DFT results

| Crystal | Symmetry | Theory | Remark | Result |
|---|---|---|---|---|
| PdH2S4O14 | P2_1/c, monoclinic | HSE06 | - | electronic dielectric constant 2.64; refractive index 1.63; optical anisotropy Δn 0.035; sub-gap reflectivity R 0.057; electronic polarizability volume 21.3 Å³ per formula unit |
| CrCs2F6 | Fm-3m, cubic | HSE06 | - | electronic dielectric constant 2.15; refractive index 1.47; optical anisotropy Δn 0.000; sub-gap reflectivity R 0.036; electronic polarizability volume 11.9 Å³ per formula unit |
| Mn2Sr3O8 | R-3m, rhombohedral | r2SCAN+U and HSE06 | has imaginary modes | electronic dielectric constant 3.72; refractive index 1.93; optical anisotropy Δn 0.002; sub-gap reflectivity R 0.101; electronic polarizability volume 20.2 Å³ per formula unit; max. polar LO freq. 937 cm^-1 |
| Sr2B2O5 | P2_1/c, monoclinic | r2SCAN | - | electronic dielectric constant 2.73; ionic part of the relative permittivity 4.61; refractive index 1.65; optical anisotropy Δn 0.091; sub-gap reflectivity R 0.061; electronic polarizability volume 10.7 Å³ per formula unit |
| BiLuBa2O6 | R-3, rhombohedral | r2SCAN | - | electronic dielectric constant 4.60; ionic part of the relative permittivity 19.2; refractive index 2.14; optical anisotropy Δn 0.012; sub-gap reflectivity R 0.132; electronic polarizability volume 20.2 Å³ per formula unit |
| SrScPO | Pmc21 | r2SCAN | - | electronic dielectric constant 5.49; ionic part of the relative permittivity 5.46; refractive index 2.34; optical anisotropy Δn 0.313; sub-gap reflectivity R 0.161; electronic polarizability volume 13.6 Å³ per formula unit |
| β-NbO5P | Pnma, orthorhombic | r2SCAN | has imaginary modes | electronic dielectric constant 3.84; refractive index 1.96; optical anisotropy Δn 0.110; sub-gap reflectivity R 0.105; electronic polarizability volume 11.9 Å³ per formula unit; max. polar LO freq. 1238 cm^-1 |
| BaP3 | C2/m | HSE06 | - | electronic dielectric constant 8.25; refractive index 2.87; optical anisotropy Δn 0.282; sub-gap reflectivity R 0.234; electronic polarizability volume 16.6 Å³ per formula unit |